When a sheet of InSbSeTe2 (R3m) (3 layers) is calculated with PBE+D3(BJ) (remark: doubtful), the ionization energy is 5.17 eV.
We ran PBE0@PBE on a 2D slab of antimony trisulfide (Sb2S3) and found that its ionization energy is 6.23 eV.
When the (010) face of ordered HgS0.5Se0.25Te0.25 (Cm, no. 8) (slab thickness = 6.5 Å) is calculated with DFT (PBEsol), the ionization energy is 5.31 eV.
When a sheet of Sn3MgO4 (Amm2) (1 layer) is calculated with PBE+D3(BJ) (remark: doubtful), the ionization energy is 4.71 eV.